Calculated properties

Formula	System	Method	Remark	Result
a-InGaZnO (In:Ga:Zn = 5:1:3)	O atom (neighbours Zn at 1.92 Å (which has 4 O), In at 2.06 Å (5 O), In at 2.18 Å (5 O), In at 2.59 Å (4 O); 3.6 Å from the defect) at an O vacancy (charge 0; the missing O was bonded to 2 In, 1 Ga and 1 Zn; nearest metals In at 1.7 Å, In at 1.9 Å, Zn at 2.6 Å, Ga at 3.2 Å and Ga at 3.3 Å), broadening width 1 eV, energies corrected to reproduce the experimental peak in ZnO	r2SCAN with half a core hole	such values missed their lab check; a learned potential made the glass	leading-edge position of the O K-edge XAS at σ<sub>abs</sub> = 0.25 Mb 530.50 eV; O K-edge XAS intensity-weighted average energy (IWAE, 528–548 eV) 538.55 eV; 1st peak energy in O K-XANES (of 4 peaks) 533.9 eV; E<sub>peak</sub> (O K-edge XAS, 2nd of 4 peaks) 538.0 eV; E<sub>peak</sub> (O K-edge absorption, peak 3 of 4) 540.3 eV; O K-edge XANES peak energy (peak 4 of 4) 545.5 eV
amorphous Ga-Zn-O with Ga:Zn = 1:5	O atom (neighbours Ga at 1.85 Å (which has 4 O), Zn at 1.88 Å (4 O), Zn at 1.91 Å (4 O)), quenched structure 2, no defects, broadening of 1 eV, energy axis shifted so the ZnO peak matches experiment	r2SCAN with half a core hole	such values missed their lab check; a learned potential made the glass	leading-edge position of the O K-edge XAS at σ<sub>abs</sub> = 0.25 Mb 531.90 eV; O K-edge XAS intensity-weighted average energy (IWAE, 528–548 eV) 539.06 eV; 1st peak energy in O K-XANES (of 3 peaks) 536.3 eV; E<sub>peak</sub> (O K-edge XAS, 2nd of 3 peaks) 538.9 eV; E<sub>peak</sub> (O K-edge absorption, peak 3 of 3) 546.8 eV
amorphous In-Ga-O with In:Ga = 1:5	mean spectrum of 8 random O atoms, quenched structure 8, no defects, broadening of 1 eV, energy axis shifted so the ZnO peak matches experiment	LAK with a full core hole on r2SCAN geometries	such values missed their lab check; a learned potential made the glass	leading-edge position of the O K-edge XAS at σ<sub>abs</sub> = 0.25 Mb 532.57 eV; O K-edge XAS intensity-weighted average energy (IWAE, 528–548 eV) 538.80 eV; oxygen K-shell absorption peak energy E<sub>p</sub> (only peak) 534.6 eV
amorphous In-Zn oxide (In:Zn = 1:2)	O atom (of a hydroxyl; neighbours In at 2.12 Å (which has 6 O), In at 2.14 Å (6 O); H at 0.978 Å; 0.98 Å from the defect) at interstitial H (charge +1; as a hydroxyl; nearest metals Zn at 2.3 Å, In at 2.5 Å, In at 2.6 Å, In at 2.8 Å and In at 2.9 Å), 1 eV broadening, energy scale calibrated to ZnO's measured peak	r2SCAN with half a core hole	such values missed their lab check; a learned potential made the glass	leading-edge position of the O K-edge XAS at σ<sub>abs</sub> = 0.25 Mb 533.01 eV; O K-edge XAS intensity-weighted average energy (IWAE, 528–548 eV) 539.97 eV; 1st peak energy in O K-XANES (of 2 peaks) 534.5 eV; E<sub>peak</sub> (O K-edge XAS, 2nd of 2 peaks) 540.4 eV
amorphous Ga-Zn-O with Ga:Zn = 1:2	mean spectrum of 8 random O atoms, quenched structure 2, no defects, broadening of 1 eV, energy axis shifted so the ZnO peak matches experiment	r2SCAN with a full core hole	such values missed their lab check; a learned potential made the glass	leading-edge position of the O K-edge XAS at σ<sub>abs</sub> = 0.25 Mb 532.37 eV; O K-edge XAS intensity-weighted average energy (IWAE, 528–548 eV) 538.64 eV; oxygen K-shell absorption peak energy E<sub>p</sub> (only peak) 534.5 eV
amorphous In-Zn-O with In:Zn = 5:1	O atom (neighbours Zn at 1.94 Å (which has 4 O), In at 2.10 Å (6 O), In at 2.29 Å (5 O), In at 2.34 Å (5 O)), defect-free, quenched sample 7, rearranged to a lower-energy structure, broadened by 1 eV, energy axis aligned to the experimental ZnO peak	r2SCAN with half a core hole	such values missed their lab check; a learned potential made the glass	leading-edge position of the O K-edge XAS at σ<sub>abs</sub> = 0.25 Mb 531.32 eV; O K-edge XAS intensity-weighted average energy (IWAE, 528–548 eV) 538.35 eV; 1st peak energy in O K-XANES (of 3 peaks) 533.7 eV; E<sub>peak</sub> (O K-edge XAS, 2nd of 3 peaks) 537.8 eV; E<sub>peak</sub> (O K-edge absorption, peak 3 of 3) 539.9 eV
a-InGaZnO (In:Ga:Zn = 1:4:1)	O atom (neighbours Ga at 1.86 Å (which has 4 O), Ga at 1.90 Å (4 O), Ga at 2.03 Å (5 O); 2.52 Å from the defect) at an O vacancy (charge +2; the missing O was bonded to 1 In and 2 Ga; nearest metals Ga at 2.6 Å, In at 2.6 Å, Ga at 2.8 Å, Ga at 3.0 Å and Ga at 3.2 Å), broadening width 1 eV, energies corrected to reproduce the experimental peak in ZnO	r2SCAN with half a core hole	such values missed their lab check; a learned potential made the glass	leading-edge position of the O K-edge XAS at σ<sub>abs</sub> = 0.25 Mb 532.78 eV; O K-edge XAS intensity-weighted average energy (IWAE, 528–548 eV) 539.01 eV; 1st peak energy in O K-XANES (of 2 peaks) 536.3 eV; E<sub>peak</sub> (O K-edge XAS, 2nd of 2 peaks) 539.6 eV
low-density amorphous InGaZnO<sub>4</sub> (5.24 g/cm³)	O atom (neighbours Zn at 1.87 Å (which has 3 O), Zn at 1.92 Å (4 O), Zn at 1.92 Å (4 O)), quenched structure 8, no defects, broadening of 1 eV, energy axis shifted so the ZnO peak matches experiment	r2SCAN with a full core hole	such values missed their lab check; a learned potential made the glass	leading-edge position of the O K-edge XAS at σ<sub>abs</sub> = 0.25 Mb 531.22 eV; O K-edge XAS intensity-weighted average energy (IWAE, 528–548 eV) 538.28 eV; 1st peak energy in O K-XANES (of 4 peaks) 534.2 eV; E<sub>peak</sub> (O K-edge XAS, 2nd of 4 peaks) 537.5 eV; E<sub>peak</sub> (O K-edge absorption, peak 3 of 4) 539.1 eV; O K-edge XANES peak energy (peak 4 of 4) 545.6 eV
amorphous In-Ga-O with In:Ga = 2:1	O atom (neighbours In at 2.03 Å (which has 5 O), In at 2.07 Å (6 O), In at 2.10 Å (6 O)), quenched structure 4, no defects, broadening of 1 eV, energy axis shifted so the ZnO peak matches experiment	r2SCAN with half a core hole	such values missed their lab check; a learned potential made the glass	leading-edge position of the O K-edge XAS at σ<sub>abs</sub> = 0.25 Mb 531.37 eV; O K-edge XAS intensity-weighted average energy (IWAE, 528–548 eV) 538.51 eV; 1st peak energy in O K-XANES (of 2 peaks) 532.9 eV; E<sub>peak</sub> (O K-edge XAS, 2nd of 2 peaks) 540.9 eV
a-InGaZnO (In:Ga:Zn = 3:2:1)	O atom (neighbours Ga at 1.87 Å (which has 4 O), Zn at 1.91 Å (3 O), In at 2.18 Å (5 O), In at 2.48 Å (6 O); 2.47 Å from the defect) at an O vacancy (charge +2; the missing O was bonded to 2 In, 1 Ga and 1 Zn; nearest metals In at 2.3 Å, In at 2.3 Å, Ga at 2.3 Å, Zn at 2.4 Å and Ga at 3.6 Å), broadening width 1 eV, energies corrected to reproduce the experimental peak in ZnO	LAK with a full core hole on r2SCAN geometries	such values missed their lab check; a learned potential made the glass; includes a lasting rearrangement of the glass	leading-edge position of the O K-edge XAS at σ<sub>abs</sub> = 0.25 Mb 532.54 eV; O K-edge XAS intensity-weighted average energy (IWAE, 528–548 eV) 538.31 eV; 1st peak energy in O K-XANES (of 2 peaks) 534.7 eV; E<sub>peak</sub> (O K-edge XAS, 2nd of 2 peaks) 538.4 eV
amorphous In-Ga-Zn oxide (In:Ga:Zn = 1:3:6)	O atom (neighbours Zn at 1.94 Å (which has 4 O), Zn at 1.96 Å (4 O), Zn at 1.97 Å (4 O), In at 2.36 Å (6 O)), defect-free, quenched sample 8, 1 eV broadening, energy scale calibrated to ZnO's measured peak	r2SCAN with half a core hole	such values missed their lab check; a learned potential made the glass	leading-edge position of the O K-edge XAS at σ<sub>abs</sub> = 0.25 Mb 531.82 eV; O K-edge XAS intensity-weighted average energy (IWAE, 528–548 eV) 538.77 eV; 1st peak energy in O K-XANES (of 3 peaks) 535.3 eV; E<sub>peak</sub> (O K-edge XAS, 2nd of 3 peaks) 538.4 eV; E<sub>peak</sub> (O K-edge absorption, peak 3 of 3) 544.2 eV
a-InGaZnO (In:Ga:Zn = 4:1:1)	O atom (neighbours Zn at 1.97 Å (which has 5 O), Ga at 1.97 Å (4 O), In at 2.19 Å (3 O), In at 2.22 Å (6 O); 3.6 Å from the defect) at an O vacancy (charge 0; the missing O was bonded to 3 In; nearest metals In at 1.5 Å, In at 2.3 Å, In at 2.8 Å, In at 3.8 Å and In at 3.9 Å), broadening width 1 eV, energies corrected to reproduce the experimental peak in ZnO	r2SCAN with a full core hole	such values missed their lab check; a learned potential made the glass; includes a lasting rearrangement of the glass	leading-edge position of the O K-edge XAS at σ<sub>abs</sub> = 0.25 Mb 532.18 eV; O K-edge XAS intensity-weighted average energy (IWAE, 528–548 eV) 538.57 eV; 1st peak energy in O K-XANES (of 3 peaks) 534.4 eV; E<sub>peak</sub> (O K-edge XAS, 2nd of 3 peaks) 538.1 eV; E<sub>peak</sub> (O K-edge absorption, peak 3 of 3) 542.9 eV
amorphous Ga-Zn oxide (Ga:Zn = 2:1)	O atom (neighbours Ga at 1.90 Å (which has 4 O), Ga at 1.90 Å (4 O), Ga at 2.01 Å (5 O), Zn at 2.22 Å (5 O); 2.72 Å from the defect) at an O vacancy (charge +2; the missing O was bonded to 2 Ga and 1 Zn; nearest metals Zn at 2.4 Å, Ga at 2.5 Å, Ga at 2.8 Å, Ga at 2.9 Å and Zn at 3.3 Å), 1 eV broadening, energy scale calibrated to ZnO's measured peak	r2SCAN with half a core hole	such values missed their lab check; a learned potential made the glass	leading-edge position of the O K-edge XAS at σ<sub>abs</sub> = 0.25 Mb 532.99 eV; O K-edge XAS intensity-weighted average energy (IWAE, 528–548 eV) 539.31 eV; 1st peak energy in O K-XANES (of 3 peaks) 534.8 eV; E<sub>peak</sub> (O K-edge XAS, 2nd of 3 peaks) 537.2 eV; E<sub>peak</sub> (O K-edge absorption, peak 3 of 3) 539.4 eV
amorphous Ga2O3	O atom (neighbours Ga at 1.78 Å (which has 4 O), Ga at 1.83 Å (5 O)), defect-free, quenched sample 7, 1 eV broadening, energy scale calibrated to ZnO's measured peak	r2SCAN with half a core hole	such values missed their lab check; a learned potential made the glass	leading-edge position of the O K-edge XAS at σ<sub>abs</sub> = 0.25 Mb 532.27 eV; O K-edge XAS intensity-weighted average energy (IWAE, 528–548 eV) 538.68 eV; 1st peak energy in O K-XANES (of 3 peaks) 535.0 eV; E<sub>peak</sub> (O K-edge XAS, 2nd of 3 peaks) 536.9 eV; E<sub>peak</sub> (O K-edge absorption, peak 3 of 3) 540.5 eV
amorphous In-Ga-O with In:Ga = 3:1	O atom (neighbours Ga at 1.82 Å (which has 4 O), Ga at 1.84 Å (5 O), In at 2.14 Å (6 O)), quenched structure 7, no defects, broadening of 1 eV, energy axis shifted so the ZnO peak matches experiment	LAK with a full core hole on r2SCAN geometries	such values missed their lab check; a learned potential made the glass	leading-edge position of the O K-edge XAS at σ<sub>abs</sub> = 0.25 Mb 532.46 eV; O K-edge XAS intensity-weighted average energy (IWAE, 528–548 eV) 538.83 eV; 1st peak energy in O K-XANES (of 2 peaks) 535.4 eV; E<sub>peak</sub> (O K-edge XAS, 2nd of 2 peaks) 539.9 eV
amorphous In-Ga-O with In:Ga = 1:2	O atom (neighbours Ga at 1.83 Å (which has 4 O), Ga at 1.86 Å (4 O), Ga at 1.94 Å (3 O); 3.0 Å from the defect) at an O vacancy (charge 0; the missing O was bonded to 1 In and 2 Ga; nearest metals Ga at 1.6 Å, Ga at 1.7 Å, In at 2.2 Å, In at 3.3 Å and Ga at 3.5 Å), broadening width 1 eV, energies corrected to reproduce the experimental peak in ZnO	r2SCAN with half a core hole	such values missed their lab check; a learned potential made the glass	leading-edge position of the O K-edge XAS at σ<sub>abs</sub> = 0.25 Mb 532.71 eV; O K-edge XAS intensity-weighted average energy (IWAE, 528–548 eV) 539.49 eV; 1st peak energy in O K-XANES (of 3 peaks) 537.1 eV; E<sub>peak</sub> (O K-edge XAS, 2nd of 3 peaks) 539.5 eV; E<sub>peak</sub> (O K-edge absorption, peak 3 of 3) 543.5 eV